DFT results

At the GGA-PBEsol level, MgPd2Ti [Fm-3m, #225] shows a formation energy of -0.60 eV per atom.

At the MACE-MPA-0 (machine-learned potential) level, HfGaSe [P4/nmm] shows a formation energy of -0.86 eV per atom.

According to GGA-PBEsol, AuIn2Pd [Pm, #6] (remark: doubtful: it relaxed to a cell whose proportions differ from the given one's by over 8%) has a formation energy of -0.33 eV per atom.

According to GGA-PBEsol, Ba3In2O9W [P-3m1, #164] has a formation energy of -2.42 eV per atom.